DFT results

HSE06 on r2SCAN geometries predicts that 3C-SiC:Bi (F-43m, 1.56% of C sites, [Bi] = 7.6×10²⁰ cm⁻³) (periodic charge-neutral doping, pristine r2SCAN lattice constants, SOC not included) (remark: this method missed its lab check) has a calculated carrier-induced bandgap shift at matched electron density (undoped host, uniform neutralising background) of -0.034 eV, an electron optical effective mass (undoped host, same electron concentration, jellium background) of 0.332 m₀ and an unscreened Drude plasma energy with the dopants replaced by jellium at the same free-electron density of 1.77 eV.
r2SCAN gives GaAs (F-43m) at a substitutional Te doping level of 8.1×10²⁰ cm⁻³ (As-site dopant fraction x = 3.7%) (periodic charge-neutral doping, pristine r2SCAN lattice constants, SOC not included) (remark: the same calculation in HSE06 missed its lab check) a calculated carrier-induced bandgap shift at matched electron density (undoped host, uniform neutralising background) of -0.005 eV.
LAK on r2SCAN geometries gives 3C-SiC:P (F-43m, 0.926% of Si sites, [P] = 4.5×10²⁰ cm⁻³) (periodic charge-neutral doping, pristine r2SCAN lattice constants, SOC not included) (remark: the same calculation in HSE06 missed its lab check) a calculated carrier-induced bandgap shift at matched electron density (undoped host, uniform neutralising background) of -0.015 eV, an electron optical effective mass (undoped host, same electron concentration, jellium background) of 0.336 m₀ and an unscreened Drude plasma energy with the dopants replaced by jellium at the same free-electron density of 1.36 eV.
r2SCAN predicts that Sc-doped ZnO (P63mc, 6.25% of Zn sites substituted, 2.6×10²¹ cm⁻³) (periodic charge-neutral doping, pristine r2SCAN lattice constants, SOC not included) (remark: the same calculation in HSE06 missed its lab check) has a calculated carrier-induced bandgap shift at matched electron density (undoped host, uniform neutralising background) of -0.057 eV, an optical gap widening in a charged cell of the undoped host with as many extra electrons and a uniform positive background of 1.958 eV, an electron optical effective mass (undoped host, same electron concentration, jellium background) of 0.583 m₀ and an unscreened Drude plasma energy with the dopants replaced by jellium at the same free-electron density of 2.50 eV.
LAK on r2SCAN geometries gives Bi-doped Si3Ge (P-4m2, 2.08% of Ge sites substituted, 2.5×10²⁰ cm⁻³) (ordered alloy, periodic dopants in charge state q = 0, undoped lattice parameters from r2SCAN, w/o SOC) (remark: the same calculation in HSE06 missed its lab check) a calculated carrier-induced bandgap shift at matched electron density (undoped host, uniform neutralising background) of 0.002 eV.
TASK on r2SCAN geometries predicts that Ge-doped InP (F-43m, 6.25% of P sites substituted, 1.2×10²¹ cm⁻³) (without spin-orbit coupling, r2SCAN+rVV10 cell size and shape kept as before doping, periodically spaced neutral dopants) (remark: the same calculation in HSE06 missed its lab check) has a calculated energy gap change of the dopant-free host with an equal number of holes in a homogeneous neutralizing background of 0.030 eV, a blue shift of the absorption edge of the undoped host at the same hole concentration in jellium of 0.529 eV, an optical effective mass for the same hole doping modelled by a uniform neutralising background instead of dopants of 0.526 m₀ and an unscreened plasma energy Ep of the host crystal with the same hole density compensated by jellium instead of dopant ions of 1.79 eV.
TASK on r2SCAN geometries predicts that InAs (F-43m) at a substitutional Cd doping level of 2.8×10²⁰ cm⁻³ (In-site dopant fraction x = 1.56%) (without spin-orbit coupling, r2SCAN+rVV10 cell size and shape kept as before doping, periodically spaced neutral dopants) (remark: the same calculation in HSE06 missed its lab check) has a calculated energy gap change of the dopant-free host with an equal number of holes in a homogeneous neutralizing background of 0.006 eV, a blue shift of the absorption edge of the undoped host at the same hole concentration in jellium of 0.251 eV, an optical effective mass for the same hole doping modelled by a uniform neutralising background instead of dopants of 0.452 m₀ and an unscreened plasma energy Ep of the host crystal with the same hole density compensated by jellium instead of dopant ions of 0.920 eV.
LAK on r2SCAN geometries predicts that Be-doped GaAs (F-43m, 6.25% of Ga sites substituted, 1.4×10²¹ cm⁻³) (periodic charge-neutral doping, pristine r2SCAN lattice constants, SOC not included) (remark: the same calculation in HSE06 missed its lab check) has a calculated energy gap change of the dopant-free host with an equal number of holes in a homogeneous neutralizing background of 0.001 eV, a blue shift of the absorption edge of the undoped host at the same hole concentration in jellium of 0.626 eV, an optical effective mass for the same hole doping modelled by a uniform neutralising background instead of dopants of 0.456 m₀ and an unscreened plasma energy Ep of the host crystal with the same hole density compensated by jellium instead of dopant ions of 2.04 eV.
LAK on r2SCAN geometries predicts that SiGe (F-43m) at a substitutional P doping level of 3.7×10²⁰ cm⁻³ (Ge-site dopant fraction x = 1.56%) (ordered alloy, periodic dopants in charge state q = 0, undoped lattice parameters from r2SCAN, w/o SOC) (remark: the same calculation in HSE06 missed its lab check) has a calculated carrier-induced bandgap shift at matched electron density (undoped host, uniform neutralising background) of -0.001 eV, an electron optical effective mass (undoped host, same electron concentration, jellium background) of 0.338 m₀ and an unscreened Drude plasma energy with the dopants replaced by jellium at the same free-electron density of 1.22 eV.
HSE06 on r2SCAN geometries gives Ge-doped ZnO (P63mc, 2.78% of Zn sites substituted, 1.2×10²¹ cm⁻³) (periodic charge-neutral doping, pristine r2SCAN lattice constants, SOC not included) (remark: this method missed its lab check) a calculated carrier-induced bandgap shift at matched electron density (undoped host, uniform neutralising background) of -0.243 eV, an optical gap widening in a charged cell of the undoped host with as many extra electrons and a uniform positive background of 1.733 eV, an electron optical effective mass (undoped host, same electron concentration, jellium background) of 0.514 m₀ and an unscreened Drude plasma energy with the dopants replaced by jellium at the same free-electron density of 2.51 eV.
LAK on r2SCAN+rVV10 geometries gives 2H-MoS2 (P63/mmc) with As on 6.25% of the S sites (2.3×10²¹ cm⁻³) (bulk layered crystal, periodic array of neutral dopants, at the undoped r2SCAN+rVV10 lattice, no spin-orbit coupling) (remark: the same calculation in HSE06 missed its lab check) a calculated energy gap change of the dopant-free host with an equal number of holes in a homogeneous neutralizing background of 0.011 eV, an optical effective mass for the same hole doping modelled by a uniform neutralising background instead of dopants of 0.978 m₀ and an unscreened plasma energy Ep of the host crystal with the same hole density compensated by jellium instead of dopant ions of 1.80 eV.
LAK on r2SCAN geometries predicts that InAs (F-43m) at a substitutional Te doping level of 5.6×10²⁰ cm⁻³ (As-site dopant fraction x = 3.12%) (without spin-orbit coupling, r2SCAN+rVV10 cell size and shape kept as before doping, periodically spaced neutral dopants) (remark: the same calculation in HSE06 missed its lab check) has a calculated carrier-induced bandgap shift at matched electron density (undoped host, uniform neutralising background) of -0.007 eV.
TASK on r2SCAN geometries predicts that Zn-doped GaN (P63mc, 6.25% of Ga sites substituted, 2.7×10²¹ cm⁻³) (periodic charge-neutral doping, pristine r2SCAN lattice constants, SOC not included) (remark: the same calculation in HSE06 missed its lab check) has a calculated energy gap change of the dopant-free host with an equal number of holes in a homogeneous neutralizing background of 0.077 eV, a blue shift of the absorption edge of the undoped host at the same hole concentration in jellium of 0.566 eV, an optical effective mass for the same hole doping modelled by a uniform neutralising background instead of dopants of 1.40 m₀ and an unscreened plasma energy Ep of the host crystal with the same hole density compensated by jellium instead of dopant ions of 1.64 eV.
r2SCAN on r2SCAN+rVV10 geometries predicts that 2H-WS2 (P63/mmc) with a substitutional As_S density of 5.7×10²⁰ cm⁻³ (1.56% of the S sublattice) (layered bulk, periodic dopants (q = 0), undoped r2SCAN+rVV10 cell, w/o SOC) (remark: the same calculation in HSE06 missed its lab check) has a calculated energy gap change of the dopant-free host with an equal number of holes in a homogeneous neutralizing background of 0.007 eV, an optical effective mass for the same hole doping modelled by a uniform neutralising background instead of dopants of 0.767 m₀ and an unscreened plasma energy Ep of the host crystal with the same hole density compensated by jellium instead of dopant ions of 1.02 eV.
TASK on r2SCAN geometries gives 4H-SiC:Sb (P63mc, [Sb] = 1.3×10²¹ cm⁻³, 2.78% of Si sites) (neutral dopants periodically arranged on quasi-cubic sites (4 C neighbors, symmetry 3m), undoped lattice constants from r2SCAN, SOC omitted) (remark: the same calculation in HSE06 missed its lab check; another form is close in energy, and other methods may prefer it) a calculated carrier-induced bandgap shift at matched electron density (undoped host, uniform neutralising background) of -0.035 eV, an electron optical effective mass (undoped host, same electron concentration, jellium background) of 0.427 m₀ and an unscreened Drude plasma energy with the dopants replaced by jellium at the same free-electron density of 2.08 eV.
r2SCAN predicts that As-doped Ge (Fd-3m, 3.4×10²⁰ cm⁻³, 0.781 at.% substitutional As) (periodic charge-neutral doping, pristine r2SCAN lattice constants, SOC not included, using the L-valley conduction band edge) (remark: the same calculation in HSE06 missed its lab check; the band edge that is followed isn't the host's outermost in this method) has a calculated carrier-induced bandgap shift at matched electron density (undoped host, uniform neutralising background) of -0.003 eV.
HSE06 on r2SCAN geometries predicts that Sb-doped Si3Ge (P-4m2, 3.12% of Ge sites substituted, 3.8×10²⁰ cm⁻³) (ordered alloy, periodic dopants in charge state q = 0, undoped lattice parameters from r2SCAN, w/o SOC) (remark: this method missed its lab check) has a calculated carrier-induced bandgap shift at matched electron density (undoped host, uniform neutralising background) of -0.017 eV.
HSE06 on r2SCAN geometries predicts that InP (F-43m) at a substitutional C doping level of 7.3×10²⁰ cm⁻³ (P-site dopant fraction x = 3.7%) (without spin-orbit coupling, r2SCAN+rVV10 cell size and shape kept as before doping, periodically spaced neutral dopants) (remark: this method missed its lab check) has a calculated energy gap change of the dopant-free host with an equal number of holes in a homogeneous neutralizing background of -0.012 eV, a blue shift of the absorption edge of the undoped host at the same hole concentration in jellium of 0.377 eV, an optical effective mass for the same hole doping modelled by a uniform neutralising background instead of dopants of 0.496 m₀ and an unscreened plasma energy Ep of the host crystal with the same hole density compensated by jellium instead of dopant ions of 1.42 eV.
TASK on r2SCAN geometries gives SiGe (F-43m) at a substitutional Sb doping level of 8.7×10²⁰ cm⁻³ (Ge-site dopant fraction x = 3.7%) (ordered alloy, periodic dopants in charge state q = 0, undoped lattice parameters from r2SCAN, w/o SOC) (remark: the same calculation in HSE06 missed its lab check) a calculated carrier-induced bandgap shift at matched electron density (undoped host, uniform neutralising background) of -0.029 eV, an electron optical effective mass (undoped host, same electron concentration, jellium background) of 0.359 m₀ and an unscreened Drude plasma energy with the dopants replaced by jellium at the same free-electron density of 1.82 eV.
TASK on r2SCAN geometries gives InGaZnO4 (R3m) with Hf on 11.1% of the Ga sites (1.4×10²¹ cm⁻³) (crystal with Ga and Zn in separate layers, periodic array of neutral dopants, at the undoped r2SCAN lattice, no spin-orbit coupling) (remark: the same calculation in HSE06 missed its lab check) a calculated carrier-induced bandgap shift at matched electron density (undoped host, uniform neutralising background) of -0.034 eV, an optical gap widening in a charged cell of the undoped host with as many extra electrons and a uniform positive background of 1.243 eV, an electron optical effective mass (undoped host, same electron concentration, jellium background) of 0.473 m₀ and an unscreened Drude plasma energy with the dopants replaced by jellium at the same free-electron density of 1.99 eV.
TASK on r2SCAN geometries predicts that 3C-SiC:P (F-43m, [P] = 1.8×10²¹ cm⁻³, 3.7% of C sites) (periodic charge-neutral doping, pristine r2SCAN lattice constants, SOC not included) (remark: the same calculation in HSE06 missed its lab check) has a calculated carrier-induced bandgap shift at matched electron density (undoped host, uniform neutralising background) of -0.053 eV, an electron optical effective mass (undoped host, same electron concentration, jellium background) of 0.354 m₀ and an unscreened Drude plasma energy with the dopants replaced by jellium at the same free-electron density of 2.64 eV.
LAK on r2SCAN geometries predicts that InGaZnO4 (R3m) with Al on 6.25% of the Zn sites (7.7×10²⁰ cm⁻³) (crystal with Ga and Zn in separate layers, periodic array of neutral dopants, at the undoped r2SCAN lattice, no spin-orbit coupling) (remark: the same calculation in HSE06 missed its lab check) has a calculated carrier-induced bandgap shift at matched electron density (undoped host, uniform neutralising background) of 0.010 eV, an optical gap widening in a charged cell of the undoped host with as many extra electrons and a uniform positive background of 0.990 eV, an electron optical effective mass (undoped host, same electron concentration, jellium background) of 0.393 m₀ and an unscreened Drude plasma energy with the dopants replaced by jellium at the same free-electron density of 1.64 eV.
r2SCAN gives heavily Hf-doped ZnO (P6₃mc) at a doping level of 8.8×10²⁰ cm⁻³ (2.08% of Zn replaced) (periodic charge-neutral doping, pristine r2SCAN lattice constants, SOC not included) (remark: the same calculation in HSE06 missed its lab check) a calculated carrier-induced bandgap shift at matched electron density (undoped host, uniform neutralising background) of -0.037 eV, an optical gap widening in a charged cell of the undoped host with as many extra electrons and a uniform positive background of 1.621 eV, an electron optical effective mass (undoped host, same electron concentration, jellium background) of 0.522 m₀ and an unscreened Drude plasma energy with the dopants replaced by jellium at the same free-electron density of 2.16 eV.
LAK on r2SCAN+rVV10 geometries gives 2H-WSe2 (P63/mmc) with a substitutional Nb_W density of 3.2×10²⁰ cm⁻³ (2% of the W sublattice) (layered bulk, periodic dopants (q = 0), undoped r2SCAN+rVV10 cell, w/o SOC) (remark: the same calculation in HSE06 missed its lab check) a calculated energy gap change of the dopant-free host with an equal number of holes in a homogeneous neutralizing background of 0.001 eV.